Crystal, Method, Remark, Result
rhombohedral Ni3C(01-12)/rhombohedral AlF3(11-20), r2SCAN+rVV10 with HSE06 band edges, this method failed a lab check: a barrier's change between two metals on one substrate, electron barrier 2.79 eV; hole barrier 7.96 eV
R-3m KBiS2(11-20) on Pm-3m SrTiO3(100), r2SCAN+rVV10 with HSE06 band edges, -, valence offset (film less substrate) 1.28 eV
Ti5Sn3/Si(110) stack, r2SCAN with HSE06 band edges, this method failed its lab check, electron barrier 0.48 eV; hole barrier 0.64 eV
Ta2C on H-terminated diamond(111), r2SCAN meta-GGA, -, interface energy 2.53 J/m²
monolayer MoSeS stacked on monolayer HfSe2, HSE06 with r2SCAN's spin-orbit shift, -, theoretical lower sheet's gap 1.132 eV; theoretical upper sheet's gap 1.938 eV
Ta2Si/AlN(000-1) stack, r2SCAN with HSE06 band edges, this method failed its lab check, electron barrier 2.29 eV; hole barrier 3.32 eV
SiO2(001) [I-42d] (distorted by relaxation) on a δ-NbN(100) substrate, r2SCAN+rVV10, carriers leaked into the film; this method missed its lab check, electronic permittivity of the film along the normal 2.25
L10 NbIr(100)/monoclinic Al2O3(100), r2SCAN+rVV10 with HSE06 band edges, this method failed a lab check: a barrier's change between two metals on one substrate, electron barrier 1.40 eV; hole barrier 5.23 eV
CsCl-type HoHg(100)/orthorhombic Si2CN4(100), r2SCAN+rVV10 with HSE06 band edges, this method failed a lab check: a barrier's change between two metals on one substrate; 4f levels left out, electron barrier 2.18 eV; hole barrier 3.58 eV
ML WSe2 with an a-Zr0.6Si0.4O2 overlayer, dielectric-dependent PBE0, a learned potential made the glass; this method failed its lab check, theoretical insulator gap 6.727 eV
4H-SiC with an a-Ti0.8Al0.2O1.9 overlayer, dielectric-dependent PBE0, a learned potential made the glass, theoretical insulator gap 4.718 eV
rhombohedral Bi(01-12) on a cubic LuPd(110) substrate, r2SCAN+rVV10, -, work of separation 1.54 J/m²; shortest distance across 3.03 Å; contact potential 0.50 eV